First-principles data

- K2Pd3US6 (Fmmm, orthorhombic): r²SCAN sizes of spin moments (with spin-orbit coupling, U) 1.66 μB, net spin moment (with spin-orbit coupling) 1.89 μB per formula unit
- LiAcPt2Sn2 (P-3m1, trigonal): r²SCAN field gradient Vzz (Pt) 12.3 ×10²¹ V/m², field gradient's asymmetry (Pt) 0.00
- Zr4CS (C2/m, monoclinic): r²SCAN resistivity times mean free path along worst axis 42.2 ×10⁻¹⁶ Ω m²
- FeRh2Ir (Cmmm, orthorhombic): r2SCAN+SOC orbital moments (spins along c, Fe) 0.064 μB, orbital moments (spins along b, Fe) 0.065 μB
- CoAuTe4 (C2/m, monoclinic): r2SCAN+rVV10 quadrupole coupling size (Au) 290 MHz, highest NQR line (Au) 145 MHz
- NbPdAu (Pnma, orthorhombic), 197Au Mössbauer effect: r²SCAN quadrupole splitting (Au) -0.35 mm/s, field gradient Vzz (Au) -3.04 ×10²¹ V/m², field gradient's asymmetry (Au) 0.76
- Bi7O4(PO4)4 (P-1): r²SCAN electrons per atom (filled shells, Bi 6s) 1.8, band centre from the valence band top (filled shells, Bi 6s) -10.63 eV, electrons per atom (filled shells, Bi 6p) 1.3, band centre from the valence band top (filled shells, Bi 6p) -6.12 eV, electrons per atom (filled shells, P 3p) 1.0, band centre from the valence band top (filled shells, P 3p) -7.83 eV
- Mn2FeRh (I-4m2, tetragonal): r2SCAN+SOC magnetic anisotropy constant 0.15 MJ/m³, magnetic anisotropy energy 0.017 meV per magnetic atom, magnetic anisotropy field 0.52 T, magnetic hardness parameter 0.61, bound on the energy product 99 kJ/m³